First-principles data

* Ga4O5 (P-1), no spin: r²SCAN density 5.88 g/cm³, cohesive energy 4.66 eV/atom
* delafossite CoO2Pd (R-3m): r²SCAN density 8.01 g/cm³, energy above competing phases -79 meV/atom, cohesive energy 4.70 eV/atom, states at Fermi level 0.12 per eV per atom
* Lu15O56PbTi16 (R-3m): r²SCAN density 7.42 g/cm³, energy above competing phases 28 meV/atom, cohesive energy 6.94 eV/atom
* In3Ni2Sr (P6/mmm): r²SCAN density 7.38 g/cm³, energy above competing phases 96 meV/atom, cohesive energy 3.33 eV/atom, states at Fermi level 0.57 per eV per atom
* Pr2Se2Te (I-42d): r2SCAN+rVV10 density 6.51 g/cm³, energy above competing phases 55 meV/atom
* LiN2U (I41/amd): r²SCAN density 8.47 g/cm³, energy above competing phases -55 meV/atom, cohesive energy 5.58 eV/atom
* Ga2MgN8Sb2Zn3 (P1): r2SCAN+rVV10 density 5.96 g/cm³, cohesive energy 3.88 eV/atom
* Heusler AlRu2Ta, no spin: r²SCAN density 11.68 g/cm³, states at Fermi level 0.011 per eV per atom
* Au3Cu6Pt3Y (Imm2): r²SCAN density 14.12 g/cm³, energy above competing phases 25 meV/atom, cohesive energy 4.55 eV/atom, states at Fermi level 0.31 per eV per atom
* K2O9Si4 (P63/m): r2SCAN+rVV10 density 3.11 g/cm³, energy above competing phases -19 meV/atom, cohesive energy 6.01 eV/atom; vs lab value: K2O9Si4 (amorphous): density 2.387 g/cm³
* ZrSi (Cmcm): r²SCAN density 5.53 g/cm³, energy above competing phases 48 meV/atom, cohesive energy 6.11 eV/atom, states at Fermi level 0.28 per eV per atom; vs lab value: ZrSi (phase not stated): density 5.56 g/cm³ (X-ray)
* N2OSi2 (Pbcn): r²SCAN density 2.80 g/cm³, energy above competing phases -23 meV/atom, cohesive energy 6.18 eV/atom; vs lab value: N2OSi2 (orthorhombic, Cmc21): density 2.81 g/cm³ (theoretical density)
* Y2BiO2 (P-3m1): r²SCAN density 7.13 g/cm³, energy above competing phases 108 meV/atom, cohesive energy 6.08 eV/atom, states at Fermi level 0.25 per eV per atom
* CsInLa4Te4 (P2/m): r2SCAN+rVV10 density 5.80 g/cm³, cohesive energy 4.57 eV/atom, states at Fermi level 0.239 per eV per atom
* Ta3W4C3 (I4/mmm): r²SCAN density 16.62 g/cm³, cohesive energy 8.27 eV/atom, states at Fermi level 0.27 per eV per atom
* Mg3O6Te (R-3): r²SCAN density 4.47 g/cm³, energy above competing phases -49 meV/atom, cohesive energy 4.78 eV/atom; vs lab value: density 4.47 g/cm³ (rhombohedral Mg3O6Te type, X-ray density)